DFT results

HSE06 run on alpha-Al2O3, carbon-for-aluminum substitution neighboring a zirconium-for-aluminum substitution, in its lowest form at each charge (remark: not checked against measurements) finished: change in defect formation energy at -1.5% volumetric strain under hydrostatic deformation, charge state +2, Fermi level at the VBM = 330 meV, change in defect formation energy at +1.5% volumetric strain under hydrostatic deformation, charge state +2, Fermi level at the VBM = -331 meV, strain-induced shift in formation energy under -2% in-plane biaxial strain on (001), q = +2, EF = E_VBM = 645 meV, strain-induced shift in formation energy under +2% in-plane biaxial strain on (001), q = +2, EF = E_VBM = -251 meV, ΔE^f (q = +2, EF = Ev, σ ∥ [100], ε = -1%) = 114 meV, ΔE^f (q = +2, EF = Ev, σ ∥ [100], ε = +1%) = -42 meV
HSE06 run on HfO2 in Pca2_1, lanthanum-for-hafnium substitution neighboring a tantalum-for-hafnium substitution, in its lowest form at each charge (remark: not checked against measurements) finished: formation energy change ΔE_form of the defect in charge state 0 for a -1.5% hydrostatic change in cell volume = 227 meV, formation energy change ΔE_form of the defect in charge state 0 for a +1.5% hydrostatic change in cell volume = -228 meV, strain-induced shift in formation energy under -2% in-plane biaxial strain on (001), charge state q = 0 = 396 meV, strain-induced shift in formation energy under +2% in-plane biaxial strain on (001), charge state q = 0 = -434 meV, ΔE^f (q = 0, σ ∥ [100], ε = -1%) = 66 meV, ΔE^f (q = 0, σ ∥ [100], ε = +1%) = -70 meV
HSE06 run on bixbyite Y2O3, aluminum-for-yttrium substitution neighboring a fluorine-for-oxygen substitution, in its lowest form at each charge (remark: not checked against measurements) finished: change in defect formation energy at -1.5% volumetric strain under hydrostatic deformation, charge state +1, Fermi level at the VBM = -184 meV, change in defect formation energy at +1.5% volumetric strain under hydrostatic deformation, charge state +1, Fermi level at the VBM = 169 meV, ΔEf at -2% biaxial strain in the (001) plane, lowest-energy defect orientation, q = +1, EF = E_VBM = -254 meV, ΔEf at +2% biaxial strain in the (001) plane, lowest-energy defect orientation, q = +1, EF = E_VBM = 227 meV, change in defect formation energy at -1% strain under uniaxial stress along [110] for charge state +1, most favorable orientation, Fermi level at the VBM = -57 meV, change in defect formation energy at +1% strain under uniaxial stress along [110] for charge state +1, most favorable orientation, Fermi level at the VBM = 26 meV
HSE06 run on alpha-quartz GeO2, hafnium-for-germanium substitution neighboring the oxygen vacancy, in its lowest form at each charge (remark: the pair may not be bound; not checked against measurements) finished: formation energy change ΔE_form of the defect in charge state 0 for a -1.5% hydrostatic change in cell volume = 30 meV, formation energy change ΔE_form of the defect in charge state 0 for a +1.5% hydrostatic change in cell volume = -33 meV, strain-induced shift in formation energy under -2% in-plane biaxial strain on (001), charge state q = 0 = 45 meV, strain-induced shift in formation energy under +2% in-plane biaxial strain on (001), charge state q = 0 = -72 meV, E_form(ε = -1%) − E_form(ε = 0), uniaxial σ ∥ [100], q = 0, lowest-energy orientation = -18 meV, E_form(ε = +1%) − E_form(ε = 0), uniaxial σ ∥ [100], q = 0, lowest-energy orientation = -33 meV